DFT-r2SCAN predicts that Li4NI (R-3m) has a cell volume per atom of 15.5 Å3/atom.

DFT-HSE06 predicts that Pb3HgSe4 (P4/mmm) has a density of states N(E) averaged over approximately E_F ± 0.2 eV of 0.050 states/eV per atom.

DFT (LDA) predicts that InAl2P3 (I-4m2) has a calculated bandgap of 1.46 eV.

PET-OMAD-S (machine-learned potential) predicts that MoTa3 (Immm) (8 GPa) has a frequency of the lowest Γ-point optical mode (negative values denote imaginary frequencies) of 125.5 1/cm.